First-principles data

W$_{2}$Si (No. 162), +2% biaxial strain in the (0001) plane by r²SCAN → perpendicular strain ε$_{⊥}$ along the (0001) normal -2.380 %
Ca2AgBiTe4 (P2/m) by optPBE-vdW → mean atomic volume 32 Å³ per atom
WSeTe, sheet by rSCAN → computed E$_{g}$ 1.4 eV
Cd4ZnS3Te2 (Cm) by MACE-MPA-0 (machine-learned potential) → formation enthalpy -0.6 eV/atom
InAlPAs (No. 156), -3% uniaxial strain along [1-100] by PET-OMAD-S+D3(BJ) (machine-learned potential) → mean atomic volume 23 Å³ per atom
InGa$_{2}$BN$_{4}$ (No. 160) by optB88-vdW → mean atomic volume 11 Å³ per atom
TaTi$_{3}$P$_{4}$ (No. 5), at 4 GPa by PET-OMat-S (machine-learned potential) → mean atomic volume 15 Å³ per atom
GaAs (No. 10) by HSE06 (remark: doubtful: it includes the strain energy of another functional's geometry) → formation enthalpy 0.2 eV/atom [expt.: GaAs (F-43m): formation enthalpy -17 kcal/mol (298 K)]
Si2H4O2SSe (Pc) by rVV10 (remark: doubtful) → electron band mass 1.94 m0
As$_{4}$Se$_{2}$S$_{3}$ (No. 15), -3.6% uniaxial strain along [100] by revPBE0 → computed E$_{g}$ 1.9 eV
AuScSe$_{2}$ (No. 156) by r²SCAN → electron band mass 0.21 m0
Ag2GeSTe2 (Cmc21), -0.8% uniaxial strain along [100] by HSE06 → computed lowest direct band-gap energy E$_{dir}$ 0.872 eV, median optical transition energy 3.699 eV